Calculated properties

DFT-PBEsol gives BaCaO6Ti2 (space group #38) an atomic volume of 12.1 Å³ per atom.